We ran PBEsol on HSE06 geometries on the F–C complex (F_i–C_i) in diamond cubic Si in Fd-3m (charge 0, spin 1/2, about Cs symmetry, nucleus: Si with 1 F at 1.66 Å, 1 C at 1.79 Å and 2 Si at 2.31 Å, 1.79 Å from the atom with the most spin) (remark: sensitive to the k-mesh) and found that its Voronoi atomic spin population ρ is 0.011 electrons. We ran r2SCAN on HSE06 geometries on the vacancy–O complex (VSi–OC) in 3C-SiC in F-43m (3C polytype, charge -1, spin 1/2, about Cs symmetry, nucleus: C with 4 Si at 1.88 to 1.91 Å, 2.94 Å from the atom with the most spin, mean of 2 alike) and found that its Voronoi atomic spin population ρ is 0.036 electrons.